Simulation summary

Calculations on electron-impact ion-pair formation from gas-phase YHCl$_{2}$ giving YHCl⁺ and Cl⁻ with PBE0-D3(BJ)//ωB97X-D3(BJ) (remark: not checked against measurements) yield a 0 K thermochemical limit for the reaction of 8.16 eV. Calculations on interstitial H in amorphous In-Zn oxide (In:Zn = 5:1) (charge +1, as a hydroxyl whose O is bonded to In at 2.23 Å, In at 2.26 Å, In at 2.28 Å, with the next O 1.91 Å from H) with DFT (r2SCAN) (remark: a learned potential made the glass; this method's wavenumbers just missed their lab check) yield a harmonic vibrational frequency of the O-H stretch of 3389 cm⁻¹, an O-H bond length of 0.984 Å and a QTAIM charge of H of 0.59 e. Calculations on an In atom (bonded to 6 O; to 7 O without the defect; 2.90 Å from the defect) at interstitial H (charge +1; as a hydroxyl; nearest metals Zn at 2.2 Å, Zn at 2.3 Å, Zn at 2.4 Å, In at 2.8 Å and In at 2.9 Å) in non-crystalline In–Ga–Zn oxide with [In]:[Ga]:[Zn] = 5:1:6 with LAK on r2SCAN geometries (remark: such values missed their lab check, which had only other elements; a learned potential made the glass) yield a C_Q(¹¹⁵In) of -285 MHz. With r2SCAN ΔSCF on HSE06 geometries, we obtain for a Si atom (bonded to 2 O at 1.63 to 1.64 Å and 2 Si at 2.28 to 2.33 Å; 1.8 Å from the defect's centre; 0.8 Å into the Si from the interface) at a regular Si-Si bond with added H (charge +1; 1.1 Å into the Si from the interface) in a stack of SiO$_{2}$ film on the Si(001) substrate in model 3 (remark: atoms' shifts narrowly missed their lab check; one small model of the interface; the named bond stays whole, and another breaks; the frozen core made Si's shifts 12% too large in test molecules) a XPS binding-energy shift of Si 2p from the same atom's defect-free value of 0.47 eV.